Na2NbO2(AsO4) (C2/c), (110) surface, ending in 2 O over Na, from the bulk band edges
functional: r2SCAN meta-GGA
electron affinity: 3.58 eV